Calculated properties

CdS [Cm], P substituting for S (site 4 of 6), 1 in 24 by r²SCAN (remark: doubtful: the moment doesn't fit the electron count, so bands are partly filled on this k-mesh) => total magnetic moment per cell 0.778 μ_B, maximum spin magnetic moment on a single atom 0.296 μ_B
TiSi2-type RuAl2, vanadium on the Ru site, site fraction 1/8 by PBEsol => total magnetic moment per cell 2.969 μ_B, maximum spin magnetic moment on a single atom 1.763 μ_B